DFT results

Compound	Space group	Method	Near-Fermi-level density of states (DOS, window half-width ≈ 0.2 eV) [states/eV per atom]	⟨v_F⟩ [10⁵ m/s]	Spin polarization around the Fermi energy [%]	Largest single-site spin moment (m_max) [μB]
Zr2CrN	R-3m	WC	1.115	2.325	-12.79	3.214